Simulation summary

Compound  Symmetry  Case  Method  Lowest optical phonon at the zone centre (negative if imaginary) [cm⁻¹]
In2Te  Cmcm  biaxial ε_∥ = -1%, (100) plane  PBEsol  18.88